DFT results

beta-Si3N4 (P63/m), Hf on Si's site next to Hf on Si's site, charge 0, atom: N with 1 Si at 1.67 Å and 2 Hf at 1.98 Å, 2.0 Å from the defect; r²SCAN; ground-state Bader charge of N: -1.89 e; defect-induced change in the Bader charge on nitrogen: 0.42 e
O-covered W(110) (0.50 ML, threefold sites, 2×1), N atom (in C2H6N; bonded to 2 C, and to 2 W of the surface) of the adsorbed product of the step Hf(NMe2)4 → Hf(NMe2)3* + NMe2*, surface coverage 0.88 nm⁻²; r²SCAN on r²SCAN+rVV10 geometries (remark: the product may have lower forms); Bader charge on N in the ground state: -1.20 e; N Bader charge (core-hole state, incl. hole charge): -1.18 e; increase in the adsorbate's Bader electron population with the core hole (an overestimate of the charge transfer): 0.58
AlN(10-10) with 1 ML of NH2 on Al and 1 ML of H on N (1 ML = one per top-layer atom of that element), surface N atom (bonded to 2 H and Al, and to W of the adsorbate; donating an H bond to N; 0.2 Å above the adsorbate-free surface's top heavy atom) beside reacted WF6 (split into F5H2NW (with NH2 from the slab, on N) and F (on Al)), surface coverage 1.08 nm⁻²; r²SCAN on r²SCAN+rVV10 geometries (remark: other products may be lower); Bader charge on N in the ground state: -1.52 e; N Bader charge (core-hole state, incl. hole charge): -1.42 e
wurtzite GaN (P63mc), Sc on Ga's site next to interstitial Be, charge +2, atom: N with 1 Be at 1.63 Å, 3 Ga at 2.02 to 2.03 Å and 1 Sc at 2.16 Å, 1.6 Å from the defect; r²SCAN; ground-state Bader charge of N: -1.90 e; defect-induced change in the Bader charge on nitrogen: -0.29 e
hydroxylated (-111) face of monoclinic-phase HfO2 bearing 2.3 terminal and 2.3 bridging OH groups per square nanometer, N atom (bonded to 2 C and Si, and to Hf of the surface) of intact adsorbed SiH3(NMe2), surface coverage 0.76 nm⁻²; r²SCAN on r²SCAN+rVV10 geometries; Bader charge on N in the ground state: -1.45 e; N Bader charge (core-hole state, incl. hole charge): -1.30 e; increase in the adsorbate's Bader electron population with the core hole (an overestimate of the charge transfer): 0.23
hydroxylated (-111) face of monoclinic-phase ZrO2 bearing 4.5 bridging OH groups per square nanometer, N atom (bonded to 2 C and Ti; one of 2 alike) of intact adsorbed Ti(NMe2)4, surface coverage 0.75 nm⁻²; r²SCAN on r²SCAN+rVV10 geometries (remark: a bond of the surface opens); Bader charge on N in the ground state: -1.23 e; N Bader charge (core-hole state, incl. hole charge): -1.18 e; increase in the adsorbate's Bader electron population with the core hole (an overestimate of the charge transfer): 0.18; initial-state N 1s CLS range over like atoms (max − min): 0.21 eV
hexagonal boron nitride, C_B-H_i associate, at the experimental lattice parameters, charge state 0; r²SCAN; Bader partial charge q on one nitrogen atom lying 4.2 Å from the defect center: -2.22 e
bare TiN(100), N atom (in C12H29N3Ta; bonded to 2 C and Ta) of the adsorbed product of the step Ta(NtBu)(NEt2)3 → Ta(NtBu)(NEt2)2* + NEt2*, coverage 0.86 per nm²; r²SCAN on r²SCAN+rVV10 geometries (remark: the product may have lower forms; the hole is probably overscreened in this small cell); N Bader charge (core-hole state, incl. hole charge): -1.19 e; increase in the adsorbate's Bader electron population with the core hole (an overestimate of the charge transfer): 0.79
bare (111)-oriented copper surface, N atom (in NH2; bonded to 2 H, and to 2 Cu of the surface) of the adsorbed product of the step NH3 → NH2* + H* (NH3 dissociates at a bond to H), surface coverage 1.14 nm⁻²; r²SCAN on r²SCAN+rVV10 geometries (remark: the product may have lower forms); Bader charge on N in the ground state: -1.25 e; N Bader charge (core-hole state, incl. hole charge): -1.23 e; increase in the adsorbate's Bader electron population with the core hole (an overestimate of the charge transfer): 0.55
OH-terminated α-cristobalite SiO2(101) bearing 4.9 single Si–OH groups per square nanometer, N atom (in C8H21N2Sn; bonded to 2 C and Sn; accepting an H bond from O; one of 2 alike) of the adsorbed product of the step O-H* + Sn(tBu)(NMe2)3 → O-Sn(tBu)(NMe2)2* + HNMe2, surface coverage 0.61 nm⁻²; r²SCAN on r²SCAN+rVV10 geometries (remark: the product may have lower forms); Bader charge on N in the ground state: -1.24 e; N Bader charge (core-hole state, incl. hole charge): -1.17 e; increase in the adsorbate's Bader electron population with the core hole (an overestimate of the charge transfer): 0.13; initial-state N 1s CLS range over like atoms (max − min): 0.24 eV
hydroxylated α-Al2O3(0001) surface with 15.3 bridging OH groups per nm², N atom (in C10H24N3W; bonded to 2 C and W) of the adsorbed product of the step O-H* + W(NtBu)2(NMe2)2 → O-W(NtBu)2(NMe2)* + HNMe2, surface coverage 0.73 nm⁻²; r²SCAN on r²SCAN+rVV10 geometries (remark: the product may have lower forms); Bader charge on N in the ground state: -1.26 e; N Bader charge (core-hole state, incl. hole charge): -1.20 e; increase in the adsorbate's Bader electron population with the core hole (an overestimate of the charge transfer): 0.17